First-principles data

With SevenNet-0 (machine-learned potential), we obtain for LuYO₃ [P3m1] a volume of 13 Å^3/atom.
With DFT (PBEsol), we obtain for Pt₂GeSi [Pmc2₁] (+1.5% biaxial strain in the (001) plane, other dimensions held) an electronic DOS in a window of about ±0.2 eV centered on the Fermi energy of 0.265 states/eV per atom.
Calculations on Cd₂NF [R3̄m] (+1% uniaxial strain along [0001]) with WC yield an electronic DOS in a window of about ±0.2 eV centered on the Fermi energy of 0.168 states/eV per atom and a mean carrier speed at the Fermi energy of 2.332 10⁵ m/s.
With RPBE, we obtain for PtRhAl4 [P4/mmm] an electronic DOS in a window of about ±0.2 eV centered on the Fermi energy of 0.430 states/eV per atom.